Calculated properties

monoclinic ordered TiSi0.75Ge0.25 (space group P2/m); GGA-PBE; lattice constant a 7.332 Å; lattice constant b 4.295 Å; lattice constant c 8.452 Å
rock-salt hafnium carbide (space group Fm-3m), (001) surface plane, 16.3 Å slab; GGA-PBEsol; work function 4.23 eV; vs lab value: HfC (Fm-3m): work function 3.4 eV
hexagonal TiO (titanium monoxide) (space group P-62m), (10-11) surface plane, 9.5 Å slab; r²SCAN; work function 3.46 eV; vs lab value: TiO (phase not stated): work function 4.7 eV (photoemission spectroscopy)
trigonal tantalum niobium carbide (TaNbC) (space group P3m1); GGA-PBE; volume 14.0 Å³/atom
monoclinic GeC (germanium carbide) (space group Cm); HSE; computed widest gap near the Fermi level 2.823 eV; computed gap between filled and empty levels 2.823 eV
orthorhombic cadmium zinc tin oxide (CdZnSnO4) (space group Imma); GGA-PBEsol; lattice constant a 6.171 Å; lattice constant b 6.415 Å; lattice constant c 9.070 Å
monoclinic ordered Hf0.5Ti0.5O2 (space group C2/m); GGA-PBEsol; shortest distance between two atoms 1.747 Å
tetragonal strontium vanadium ruthenium oxide (Sr3VRuO7) (space group I4mm), neutral vanadium self-interstitial, supercell of 24 atoms; vdW-DF-C09; density of states within about 0.4 eV of the Fermi level 0.510 states/eV per atom; spin polarisation near the Fermi level 61.88 %; net spin moment of the cell 4.247 μB; largest spin moment on one atom 1.879 μB